compound; case; method; remark; net areal density of W atoms added per cycle at 100 °C [atoms/nm²]; net areal density of W atoms added per cycle at 200 °C [atoms/nm²]; net areal density of W atoms added per cycle at 300 °C [atoms/nm²]; net areal density of W atoms added per cycle at 400 °C [atoms/nm²]
thermal ALD of W on W(110) from WO2Cl2, then CH3OH; doses: 10 Pa for 2 s then 100 Pa for 10 s, with 5 s purges; a mean-field microkinetic model on r2SCAN+rVV10//rev-vdW-DF2 (worse than guessing on published processes); "this model missed its lab check; saturation is unsure, as dense layers rebuild the surface; no growth of W; that may be false, as this functional puts deposition too far uphill"; 0.00; 0.00; 0.00; 0.00